First-principles data

According to LAK + Boltzmann transport with a constant mean free path, bcc Sr (r2SCAN structure) (remark: the same calculation in r2SCAN missed its lab check) has an ordinary weak-field Hall coefficient at 295 K (negative if electron-like) of -0.230 ×10⁻¹⁰ m³/C.
At the RPBE + Boltzmann transport with electron-phonon scattering level, L12 TiPd<sub>3</sub> (No. 221) (remark: the same calculation in r2SCAN missed its lab check on Hall coefficients for a constant mean free path) shows an ordinary weak-field Hall coefficient at 295 K (negative if electron-like) of 16.7 ×10⁻¹⁰ m³/C and a phonon-limited Hall mobility at 295 K of 110 cm²/(V s).
At the PBEsol + Boltzmann transport with a constant relaxation time level, Heusler Cu2ZrAl (Fm-3m) (r2SCAN structure) (remark: the same calculation in r2SCAN missed its lab check on Hall coefficients for a constant mean free path) shows an ordinary weak-field Hall coefficient at 295 K (negative if electron-like) of -2.27 ×10⁻¹⁰ m³/C.
According to HSE06 + Boltzmann transport with a constant relaxation time, Sr<sub>2</sub>Rh<sub>5</sub>B<sub>4</sub> (No. 69) (r2SCAN structure, axes a < b < c) (remark: the same calculation in r2SCAN missed its lab check on Hall coefficients for a constant mean free path) has an ordinary weak-field Hall coefficient at 295 K (negative if electron-like) (field along a) of 3.32 ×10⁻¹⁰ m³/C, an ordinary weak-field Hall coefficient at 295 K (negative if electron-like) (field along b) of 9.67 ×10⁻¹⁰ m³/C, an ordinary weak-field Hall coefficient at 295 K (negative if electron-like) (field along c) of 7.04 ×10⁻¹⁰ m³/C and an ordinary weak-field Hall coefficient at 295 K (negative if electron-like) (averaged over directions) of 6.67 ×10⁻¹⁰ m³/C.